Crystal & Space group & System & Method & Remark & Result \\
\hline
zircon-type ZrSiO$_4$ & - & La$_{\mathrm{Zr}}$–v$_{\mathrm{O}}$ center, charge -2, spin 1/2, about Cs symmetry, nucleus: O with 1 Si at 1.69 Å and 2 Zr at 2.11 to 2.32 Å, 2.32 Å from the atom with the most spin & PBEsol on HSE06 geometries & - & isotropic ¹⁷O hyperfine coupling a 5.36 MHz; axial ¹⁷O hyperfine coupling b (A∥ = a + 2b) 0.70 MHz; quadrupole coupling eQVzz/h of ¹⁷O -2.06 MHz; net spin on the atom (in its Voronoi cell) 0.007 electrons \\
monoclinic zirconia & P2$_1$/c & Mo$_{\mathrm{Zr}}$, charge -1, spin 3/2, about C1 symmetry, nucleus: O with 2 Zr at 2.04 to 2.08 Å and 1 Mo at 2.06 Å, 2.06 Å from the atom with the most spin & r2SCAN on HSE06 geometries & in a test radical the isotropic part was over 25% off the all-electron value & isotropic ¹⁷O hyperfine coupling a -2.18 MHz; axial ¹⁷O hyperfine coupling b (A∥ = a + 2b) 1.57 MHz \\
hafnium oxide (HfO$_2$) & Pca2$_1$ & Ta$_{\mathrm{Hf}}$, charge -2, spin 1/2, about C1 symmetry, nucleus: O with 3 Hf at 2.05 to 2.49 Å and 1 Ta at 2.10 Å, 2.1 Å from the atom with the most spin & DD-PBE0 on HSE06 geometries & this charge is never the stable one; the electron may be partly the host's own & isotropic ¹⁷O hyperfine coupling a 0.16 MHz; axial ¹⁷O hyperfine coupling b (A∥ = a + 2b) -4.76 MHz; quadrupole coupling eQVzz/h of ¹⁷O -1.33 MHz; net spin on the atom (in its Voronoi cell) 0.052 electrons \\
IGZO (InGaZnO$_4$) & P2/m & Li$_{\mathrm{Zn}}$–Zn$_{\mathrm{Ga}}$ center, Ga and Zn ordered in rows, charge +1, spin 3/2, about C1 symmetry, nucleus: O with 1 Ga at 1.93 Å and 2 Zn at 2.06 to 2.08 Å, 5.87 Å from the atom with the most spin & HSE06 & - & isotropic ¹⁷O hyperfine coupling a -17.3 MHz; axial ¹⁷O hyperfine coupling b (A∥ = a + 2b) -38.4 MHz; quadrupole coupling eQVzz/h of ¹⁷O -11.6 MHz; field-gradient asymmetry η 0.22; net spin on the atom (in its Voronoi cell) 0.745 electrons; net s spin on the atom (in its PAW sphere) 0.012 electrons \\
theta-Al2O3 & C2/m & vacancy of Al next to interstitial H, charge +1, spin 3/2, on the Al site with 4 O at a mean 1.77 Å, about Cs symmetry, nucleus: O with 2 Al at 1.91 Å, with the most spin & PBEsol on HSE06 geometries & - & isotropic ¹⁷O hyperfine coupling a -10.7 MHz; axial ¹⁷O hyperfine coupling b (A∥ = a + 2b) -35.4 MHz; quadrupole coupling eQVzz/h of ¹⁷O -12.0 MHz; net spin on the atom (in its Voronoi cell) 0.793 electrons \\
hafnium silicate (HfSiO$_4$) & I4$_1$/amd & Si$_{\mathrm{Hf}}$–Si$_{\mathrm{Hf}}$ center, charge +3, spin 3/2, about C1 symmetry, nucleus: O with 1 Si at 1.71 Å and 1 Hf at 2.33 Å, 3.05 Å from the atom with the most spin & PBEsol on HSE06 geometries & - & isotropic ¹⁷O hyperfine coupling a -9.03 MHz; axial ¹⁷O hyperfine coupling b (A∥ = a + 2b) -29.0 MHz; quadrupole coupling eQVzz/h of ¹⁷O -8.46 MHz; net spin on the atom (in its Voronoi cell) 0.649 electrons \\
HZO (HfZrO$_4$) & Pc & Mg$_{\mathrm{Hf}}$–N$_{\mathrm{O}}$ center, polar orthorhombic phase, Hf and Zr in alternate (001) planes, charge +2, spin 1/2, on the O site with 2 Hf and 1 Zr at a mean 2.11 Å, about C1 symmetry, nucleus: O with 2 Hf at 2.12 to 2.21 Å and 2 Zr at 2.13 to 2.29 Å, 2.56 Å from the atom with the most spin & DD-PBE0 on HSE06 geometries & - & isotropic ¹⁷O hyperfine coupling a -5.56 MHz; axial ¹⁷O hyperfine coupling b (A∥ = a + 2b) -2.87 MHz; quadrupole coupling eQVzz/h of ¹⁷O -1.34 MHz; net spin on the atom (in its Voronoi cell) 0.016 electrons \\
magnesium oxide (MgO) & - & B$_{\mathrm{Mg}}$–N$_{\mathrm{O}}$ center, charge +1, spin 1/2, about Cs symmetry, nucleus: O with 6 Mg at 2.00 to 2.14 Å, 3.18 Å from the atom with the most spin, mean of 2 alike & PBEsol on HSE06 geometries & this charge is never the stable one & isotropic ¹⁷O hyperfine coupling a 0.30 MHz; axial ¹⁷O hyperfine coupling b (A∥ = a + 2b) -1.10 MHz; quadrupole coupling eQVzz/h of ¹⁷O -0.33 MHz; net spin on the atom (in its Voronoi cell) 0.005 electrons \\